Crystal	Symmetry	System	Method	Energy given off on taking up solid Sc [eV per Sc atom]	Relative mass increase Δm/m0 for the first Sc uptake step [%]
BaRe2Si2	I4/mmm	species: Sc	r²SCAN	1.86	4.0